Computed values

Cs$_2$HgSiTe$_4$ (space group #121)
functional: r2SCAN+rVV10
calculated smallest valence-to-conduction band separation at the same k-point: 1.51 eV